Simulation summary

Task: estimate the r2SCAN meta-GGA result for hexagonal IrTi3C2 (P6_3/mmc, hexagonal).
Answer: solar-weighted absorptance of a planar surface 42 %, plasmonic FOM (−Re ε/Im ε) at 633 nm 0.24, R at 633 nm 61 %, luminous transmittance in daylight (10 nm film) 24 %, variation of reflectance R with polarisation at 633 nm 5 points and ratio of the second-largest to the largest principal plasma energy 1

Q: What does r2SCAN meta-GGA give for cubic NiPS (P2_13, cubic)?
A: The solar-weighted absorptance of a planar surface is 52 %, the luminous transmittance in daylight (200 nm film) is 0.0 %, the R at 633 nm is 40 %, the plasmonic FOM (−Re ε/Im ε) at 633 nm is 0.00 and the variation of reflectance R with polarisation at 633 nm is 0 points.

Q: What does r2SCAN meta-GGA give for Na3RhSi (P4/mmm)?
A: The solar-weighted absorptance of a planar surface is 35 %, the plasmonic FOM (−Re ε/Im ε) at 633 nm is 0.59, the R at 633 nm is 51 %, the luminous transmittance in daylight (10 nm film) is 51 %, the variation of reflectance R with polarisation at 633 nm is 10 points and the mean imaginary relative permittivity ε″ due to interband transitions in the 800–2500 nm range is 22.1.

Task: estimate the r2SCAN meta-GGA result for tetragonal Zn2Li (I4_1/amd, tetragonal).
Answer: solar-weighted absorptance of a planar surface 26 %, plasmonic FOM (−Re ε/Im ε) at 300 nm 1.98, R at 300 nm 76 % and luminous transmittance in daylight (10 nm film) 15 %